Q: What does HSE06 on r²SCAN geometries give for aluminum-doped R3m InGaZnO4 with a dopant concentration of 1.4×10²¹ cm⁻³ (11.1% of the indium sites) (crystal with Ga and Zn in separate layers, periodic array of neutral dopants, at the undoped r2SCAN lattice, no spin-orbit coupling) (remark: not checked against measurements)?
A: The energy shift of the top of the valence band on doping, with the cores of the host atoms lined up is 0.025 eV, the fraction of spectral weight preserved at the valence band edge is 97 %, the proportion of the VBM wavefunction residing on Al is 0.0 %, the change in CBM energy due to doping, with the host atom cores as reference is 0.020 eV, the conduction-band-edge spectral weight after doping is 100 % and the fraction of the conduction band edge state on aluminum is 1.2 %.

Q: What does transition-state theory on r²SCAN+rVV10 give for the reaction Si-CH3 + HF → Si-F + CH4 of one molecule with one Si-CH3 bond in carbon-doped oxide (SiCOH) with one CH3 per Si (amorphous Si22C22O33H66 model) (at one 1.84 Å bond picked as typical, with the attacked Si bonded to 3 O and 1 C, and the leaving C to 3 H and 1 Si at angles of 109°, 111° and 113° to the bond) (remark: not checked against measurements; the glass is a bond-switching model; may be several orders of magnitude too high; no tunnelling or back reaction)?
A: The log10 of the reaction rate constant k in s⁻¹ at 25 °C, starting from the molecular precursor state beside the bond is -17.7 and the reaction rate per bond at 25 °C in equilibrium with a gas reservoir at 1 bar (log10 of the value in s⁻¹) is -17.9.

Task: estimate the r²SCAN ΔSCF on r²SCAN+rVV10 geometries result for an O atom (bonded to C, and to Si of the surface) of intact adsorbed EtCOOH on bare NiSi(010), in the setting Pnma, whose b is the shortest axis (coverage 0.89 per nm²) (remark: its lab check passed, but had no case like this; the thin slab distorts; the surface is metastable, as it has a lower form; at best metastable, as a reacted form is lower; a bond of the surface opens).
Answer: O 1s XPS peak position on a Fermi-referenced binding-energy scale calibrated with one measured line 531.35 eV

Q: What does HSE06 hybrid DFT give for interstitial hydrogen near the interface between amorphous Al2O3 and the underlying amorphous In3GaZn2O8 (3.2 Å into the amorphous Al2O3 from interface 1, bonded to 1 O at charge +1, bonded to 3 Al at charge -1) (remark: one site in one model; a metastable level; this method missed its lab check; includes rebonding)?
A: The Franck–Condon (vertical) transition level from charge -1 to 0, above Ev of a-In3GaZn2O8 is 0.21 eV, the energy gained by relaxing the defect in charge state 0 from the geometry of charge state -1 is 2.02 eV and the 1D configuration coordinate offset ΔQ, charge states 0/-1 is 6.6 amu^½ Å.

Task: estimate the optB88-vdW//PBE0-D3(BJ) result for the gas-phase reaction Rh(C2H4)2Cp → Rh(C2H4)2 + Cp (remark: not checked against measurements).
Answer: enthalpy change for the reaction at 298 K 331.7 kJ mol⁻¹

Task: estimate the HSE06-D3(BJ)//r²SCAN+rVV10 result for the etch step (*Si)SiHCl2 + HF(g) + H2O(g) → *SiH + H2O(g) + SiHCl2F(g) (HF breaking the last Si-Si back bond, with H2O as the proton's relay) on H-terminated Si(111) (one H per surface Si atom) (1.15 nm² cell) (remark: not checked against measurements).
Answer: pre-reaction coadsorption energy of the two molecules (negative values indicate binding) -0.76 eV, ΔE_rxn with reactants and products at infinite separation -0.75 eV, reaction energy ΔEr (free reactants to adsorbed products, desorption excluded) -1.29 eV and ΔE_des for removal of both gas-phase products 0.53 eV

Q: What does r²SCAN+rVV10 give for wurtzite-structure AlN with 8.33% of its cation sites occupied by B ((0001) film at +2% biaxial strain, one quasi-random Al44B4N48 cell)?
A: The (Z*11 + Z*22)/2 of Al, mean, with axis 3 along c is 2.54 e, the Z*33(Al), mean, with axis 3 along c is 2.73 e, the (Z*11 + Z*22)/2 of B, mean, with axis 3 along c is 2.40 e, the Z*33(B), mean, with axis 3 along c is 2.31 e, the (Z*11 + Z*22)/2 of N, mean, with axis 3 along c is -2.53 e and the Z*33(N), mean, with axis 3 along c is -2.70 e.

Q: What does r²SCAN ΔSCF give for the N–vacancy complex (N_O–V_O) in wurtzite ZnO in P63mc (charge +1, atom: O with 4 Zn at 1.89 to 2.02 Å, 3.2 Å from the defect) (remark: such values missed their lab check)?
A: The O 1s XPS chemical shift relative to the defect-free host is 0.63 eV, the initial-state component of the oxygen 1s XPS chemical shift, referenced to the defect-free host is 0.68 eV and the final-state relaxation contribution to the O 1s BE shift from the perfect-lattice value is -0.05 eV.